{"formula": "a-In-Zn-O (cation ratio In:Zn = 1:5)", "case": "O atom (bonded to 4 Zn; 2.69 Å from the defect) at an O vacancy (charge +2; the missing O was bonded to 4 Zn; nearest metals Zn at 1.9 Å, Zn at 2.0 Å, Zn at 2.1 Å, Zn at 2.9 Å and Zn at 3.3 Å)", "xc": "r²SCAN", "remark": "not checked against measurements; a learned potential made the glass; without the cell's charged background, about 0.2 eV higher per unit of positive charge; with the core hole its sign may differ", "initial-state O 1s core-level binding energy shift relative to the O average in the defect-free film [eV]": 0.54, "initial-state O 1s core-level shift (CLS) from the same atom's binding energy in the pristine structure [eV]": 0.18}